First-principles data

the reaction Mo(PhMe)2* → Mo(PhMe)* + PhMe* on Mo(110) | harmonic transition-state theory on RPBE//rev-vdW-DF2 (remark: the path may rise further; only an estimate, as no saddle converged) | log10 of the rate constant of the forward reaction in s⁻¹ at 200 °C: 1.0 | log10 of the rate constant of the forward reaction in s⁻¹ at 300 °C: 2.9 | log10 of the rate constant of the forward reaction in s⁻¹ at 400 °C: 4.2 | log10(k_rev/s⁻¹) at 300 °C, per site at unit coverages: -16.9 | log10 of the reactive sticking probability at 300 °C: -14.4
La-substituted polar orthorhombic Hf0.5Zr0.5O2 with La on 6.25% of cation sites and 1.56% of the O sites vacant to compensate it, (001) film at 0% biaxial strain, one quasi-random Hf15Zr15La2O63 cell, single domain, axis 1 the long one and 3 along the polarization as counted from fluorite | DFT (r2SCAN) (remark: not checked against measurements) | e33: -1.39 C/m2 | e31: -1.86 C/m2 | e32: -1.71 C/m2 | e15: -0.39 C/m2 | e24: 0.61 C/m2
amorphous SiO2 with 4.1 OH per nm², carrying the product of O-H* + MoCp2H2 → O-MoH(C5H5)2* + H2, reaction MoH(C5H5)2* + H2 → MoH2(C5H5)2* + H* (with that H on an atom that held the fragment), 1.45 nm² cell | r2SCAN+rVV10 (remark: not checked against measurements; an approximate top, which may be no true saddle; one patch of a glass that a learned potential made; the precursor's own reaction is doubtful; the slab has a lower form) | transition-state energy relative to the adsorbed state: 1.22 eV | transition-state energy relative to the separated reactants: 1.08 eV
monoclinic (P21/c) ZrO2 with Lu on 18.8% of the cation sites and compensating vacancies on 4.69% of the O sites, stress-free, one quasi-random Zr26Lu6O61 cell | HSE06 on r2SCAN+rVV10 geometries (remark: not checked against measurements; the polar phase is strongly distorted; the monoclinic phase is strongly distorted) | top of the occupied states relative to that of the polar Pca2_1 phase, anion-aligned: -0.09 eV | conduction band minimum relative to that of the polar Pca21 phase (aligned at the anions): 0.05 eV
elementary step SiCH2CHCH2* → CH2CHCH2* + Si* on the Ni-terminated (100) surface of δ-Ni2Si (axes b < a < c) | harmonic transition-state theory on r2SCAN+rVV10//rev-vdW-DF2 (remark: the same calculation in rev-vdW-DF2 missed its lab check on barriers) | log10 of the rate constant of the forward reaction in s⁻¹ at 200 °C: 1.7 | log10 of the rate constant of the forward reaction in s⁻¹ at 300 °C: 3.7 | log10 of the rate constant of the forward reaction in s⁻¹ at 400 °C: 5.2
Co at the Σ11 [1-10] symmetric tilt grain boundary with (113) boundary plane in fcc Ir, substituting for Ir, 2.72 solute atoms per nm² | r2SCAN + Landauer transport (remark: this method missed its lab check on pure metals' clean boundaries; the functionals differ widely on the added resistance; what a magnetic solute adds depends strongly on the functional; may not be converged) | RA_doped − RA_clean: 0.098 fΩ m² | areal resistance: 0.382 fΩ m² | mean electron reflection probability: 43.8 % | conductance per area from the Landauer formula: 1.145 ×10¹⁵ S/m²
tetragonal barium titanate, substitutional Hf on the Ba site (HfBa) | hybrid DFT (HSE06) (remark: the perfect host is probably unstable at 0 K; spin-orbit coupling matters here, and is left out; less sure for a partly filled d or f shell; the host's gap is unsure) | charge-state transition level (+/2+) referenced to the VBM: 3.34 eV | charge-state transition level (+/2+) under the CBM: 0.03 eV
low-density a-InGaZnO4 model with ρ = 5.24 g·cm⁻³, O atom (neighbours Ga at 1.83 Å (which has 4 O), Zn at 1.90 Å (3 O), In at 2.07 Å (6 O); 2.95 Å from the defect) at an O vacancy holding one H (charge -1; as H on metal; the missing O was bonded to 2 Ga and 2 Zn; nearest metals Ga at 1.8 Å, Zn at 2.5 Å, Ga at 2.9 Å, In at 3.3 Å and Zn at 3.5 Å) | r2SCAN ΔSCF (remark: not checked against measurements; a learned potential made the glass; it may ionize in a larger cell; metals trap two of the electrons, and in HSE06 such forms are almost never as stable as charge +1; includes a lasting rearrangement of the glass; without the cell's charged background, about 0.2 eV higher per unit of positive charge) | O 1s binding energy relative to the average for oxygen in the defect-free film: -0.52 eV
stepped Rh(211) with one top-plane Rh atom replaced by Mo | r2SCAN+rVV10 on rescaled rev-vdW-DF2 geometries (remark: the same calculation in rev-vdW-DF2 missed its lab check on pure metals; the slab may have a lower magnetic state) | Mo-for-Rh substitution energy vs. solid molybdenum and rhodium: -0.21 eV | energy of the impurity at this site relative to the same kind of site 4.5 Å deep (negative means more stable here): 0.63 eV
interstitial Bi in a-SiCN:H with 39 at.% H, charge +3, Fermi level at mid-gap, mean over cells' lowest sites | DFT (r2SCAN) (remark: not checked against measurements; the glass is a bond-switching model; the glass settled further in some cells) | solution energy relative to bulk Bi: 7.00 eV | formation energy with μ_Bi set to the energy of an isolated Bi atom: 4.72 eV
tetragonal (P42/nmc) HfO2 with Ce on 12.5% of the cation sites, with the dopants filling adjacent cation planes in turn, normal to the polar phase's c axis, stress-free, Hf28Ce4O64 cell | DFT (r2SCAN) (remark: not checked against measurements; the tetragonal cell is distorted, and is tetragonal only on average) | direction-averaged optical permittivity: 5.06
process GeF2(OH)2(g) + e⁻ → GeF(OH)2(g) + F⁺(g) + 2e⁻ | ωB97M-V//ωB97X-D3(BJ) (remark: not checked against measurements) | 0 K thermochemical threshold energy: 22.79 eV